thermal ALD of Rh on Rh(111) from Rh(MeCp)(chd), then O2, then NH3, doses: 10 Pa for 2 s then 100 Pa for 10 s then 100 Pa for 10 s, with 5 s purges, chd: 1,3-cyclohexadiene / a mean-field microkinetic model on r²SCAN+rVV10//rev-vdW-DF2 (worse than guessing on published processes) (remark: this model missed its lab check; depends on steps whose barriers are unknown; the model has no sink for the precursor's carbon, so any that stays limits growth; the slab's lower magnetic state isn't used) / lower limit of the ALD temperature window (scanned from 50 to 400 °C): 225 °C
thermal atomic layer deposition of iridium on the Ir(100) surface from Ir(EtCp)(cod) followed by O₂, doses: 10 Pa for 2 s then 100 Pa for 10 s, with 5 s purges, cod: 1,5-cyclooctadiene / a mean-field microkinetic model on r²SCAN+rVV10//rev-vdW-DF2 (worse than guessing on published processes) (remark: this model missed its lab check; the model has no sink for the precursor's carbon, so any that stays limits growth) / lower limit of the ALD temperature window (scanned from 50 to 400 °C): 275 °C
thermal ALD of Cu on Cu(111) from Cu(hfac)(cod), then O2, then H2, doses: 10 Pa for 2 s then 100 Pa for 10 s then 100 Pa for 10 s, with 5 s purges, cod: 1,5-cyclooctadiene, hfac: hexafluoroacetylacetonate / a mean-field microkinetic model on rev-vdW-DF2 (worse than guessing on published processes) (remark: this model missed its lab check; the precursor already loosens a ligand as it lands; the model has no sink for the precursor's carbon, so any that stays limits growth; saturation is unsure, as dense layers rebuild the surface; the precursor may go on decomposing, so the real window may end far lower; the film may be impure) / lower limit of the ALD temperature window (scanned from 50 to 400 °C): 325 °C
thermal ALD growth of Mo on the Mo(321) surface by alternating Mo(η6-C6H5Et)2 and H₂O pulses, doses: 10 Pa for 2 s then 100 Pa for 10 s, with 5 s purges, PhEt: ethylbenzene / a mean-field microkinetic model on optB88-vdW//rev-vdW-DF2 (worse than guessing on published processes) (remark: this model missed its lab check; every site acts as a step edge in the model; the precursor already loosens a ligand as it lands; the model has no sink for the precursor's carbon, so any that stays limits growth; saturation is unsure, as dense layers rebuild the surface) / lower limit of the ALD temperature window (scanned from 50 to 400 °C): 325 °C
cobalt thermal ALD on the Co(0001) surface by alternating Co₂(CO)₈ and O₃ pulses, doses: 10 Pa for 2 s then 100 Pa for 10 s, with 5 s purges / a mean-field microkinetic model on optB88-vdW//rev-vdW-DF2 (worse than guessing on published processes) (remark: this model missed its lab check; the growth of metal is probably false, as such processes give oxides; the model has no sink for the precursor's carbon, so any that stays limits growth) / lower limit of the ALD temperature window (scanned from 50 to 400 °C): 50 °C
tungsten thermal ALD on the W(110) surface by alternating WCl₆ and B₂H₆ pulses, doses: 10 Pa for 2 s then 100 Pa for 10 s, with 5 s purges / a mean-field microkinetic model on rev-vdW-DF2 (worse than guessing on published processes) (remark: this model missed its lab check; the precursor may go on decomposing, so the real window may end far lower; the film may be impure; by-products leave only because the model's crowding weakens their binding) / lower limit of the ALD temperature window (scanned from 50 to 400 °C): 200 °C / upper edge of the ALD window within the scanned range of 50 to 400 °C: 400 °C
ZrSi₂ grown by thermal ALD on Si-terminated ZrSi₂(021) (indexed with c < a < b) from ZrF₄ and SiH₃Cl in sequence, doses: 10 Pa for 2 s then 100 Pa for 10 s, with 5 s purges / a mean-field microkinetic model on r²SCAN+rVV10//rev-vdW-DF2 (worse than guessing on published processes) (remark: this model missed its lab check; some by-products' volatility is assumed) / lower limit of the ALD temperature window (scanned from 50 to 400 °C): 400 °C / upper edge of the ALD window within the scanned range of 50 to 400 °C: 400 °C
two-step thermal ALD of Ru on Ru(101̄1), with a Ru(C5H4Et)2 dose followed by a NH₃ dose, doses: 10 Pa for 2 s then 100 Pa for 10 s, with 5 s purges / a mean-field microkinetic model on rev-vdW-DF2 (worse than guessing on published processes) (remark: this model missed its lab check; the model has no sink for the precursor's carbon, so any that stays limits growth; the precursor may go on decomposing, so the real window may end far lower; the film may be impure) / lower limit of the ALD temperature window (scanned from 50 to 400 °C): 400 °C
three-step thermal ALD of Pt on the Pt(111) surface with sequential Pt(CH₃)₂(CO)₂, O₂ and NH₃ exposures, doses: 10 Pa for 2 s then 100 Pa for 10 s then 100 Pa for 10 s, with 5 s purges / a mean-field microkinetic model on rev-vdW-DF2 (worse than guessing on published processes) (remark: this model missed its lab check; the model has no sink for the precursor's carbon, so any that stays limits growth; saturation is unsure, as dense layers rebuild the surface; rests on which adsorbates are assumed to crowd each other; the precursor may go on decomposing, so the real window may end far lower; the film may be impure) / lower limit of the ALD temperature window (scanned from 50 to 400 °C): 225 °C